{"formula": "monoclinic ZrO2", "sg": "P21/c", "case": "C on O's site next to Nb on Zr's site, charge 0, spin 1/2, on the O site with 4 Zr at a mean 2.21 Å, about C1 symmetry, nucleus: Zr with 6 O at 2.04 to 2.32 Å and 1 C at 2.27 Å, 2.27 Å from the atom with the most spin", "xc": "PBEsol on HSE06 geometries", "remark": "hardly checked against measurements for such a metal; this charge is never the stable one; the isotropic part is numerically unsure by about 3 MHz; the isotropic part lacks core polarization", "⁹¹Zr isotropic hyperfine coupling constant [MHz]": -21.2}
{"formula": "α-Al2O3", "sg": "R-3c", "case": "Ge on Al's site next to Zr on Al's site, charge -1, spin 1/2, about C3 symmetry, nucleus: Zr with 6 O at 2.01 to 2.18 Å, part of the defect, 2.68 Å from the atom with the most spin", "xc": "DD-PBE0 on HSE06 geometries", "remark": "the isotropic part is numerically unsure by about 3 MHz; the isotropic part lacks core polarization", "⁹¹Zr isotropic hyperfine coupling constant [MHz]": -24.9}
{"formula": "wurtzite AlN", "sg": "P63mc, No. 186", "case": "nearest-neighbor Zr_Al–Zr_Al pair, charge -1, spin 1/2, about Cs symmetry, nucleus: Zr with 5 N at 2.10 to 2.79 Å, part of the defect, 2.79 Å from the atom with the most spin", "xc": "PBEsol on HSE06 geometries", "remark": "hardly checked against measurements for such a metal; much of the isotropic part may be the PAW potential's error; the isotropic part is numerically unsure by about 3 MHz; the orbital term is left out, and may be large; the isotropic part lacks core polarization", "⁹¹Zr isotropic hyperfine coupling constant [MHz]": -1.26}
{"formula": "ZrSiO4", "sg": "I41/amd, No. 141", "case": "nearest-neighbor H_i–H_i pair, charge -1, spin 1/2, about C1 symmetry, nucleus: Zr with 8 O at 2.19 to 2.33 Å and 1 H at 2.31 Å, with the most spin", "xc": "PBEsol on HSE06 geometries", "remark": "hardly checked against measurements for such a metal; this charge is never the stable one; much of the isotropic part may be the PAW potential's error; the isotropic part is numerically unsure by about 3 MHz; the orbital term is left out, and may be large; the isotropic part lacks core polarization", "⁹¹Zr isotropic hyperfine coupling constant [MHz]": 65.0}
{"formula": "HfZrO4", "sg": "Pc", "case": "Sr on Hf's site next to Sr on Hf's site, polar orthorhombic phase, Hf and Zr in alternate (001) planes, charge -1, spin 1/2, about C1 symmetry, nucleus: Zr with 7 O at 2.02 to 2.29 Å, 3.99 Å from the atom with the most spin", "xc": "HSE", "remark": "this charge is never the stable one; the isotropic part is numerically unsure by about 3 MHz; the isotropic part lacks core polarization", "⁹¹Zr isotropic hyperfine coupling constant [MHz]": -19.1}
{"formula": "monoclinic HfO2", "case": "nearest-neighbor Zr_Hf–Nb_Hf pair, charge 0, spin 1/2, about C1 symmetry, nucleus: Zr with 7 O at 2.04 to 2.27 Å, part of the defect, 3.92 Å from the atom with the most spin", "xc": "r2SCAN on HSE06 geometries", "remark": "hardly checked against measurements for such a metal; the isotropic part is numerically unsure by about 3 MHz; the isotropic part lacks core polarization; in a test radical the isotropic part was over 25% off the all-electron value", "⁹¹Zr isotropic hyperfine coupling constant [MHz]": -0.20}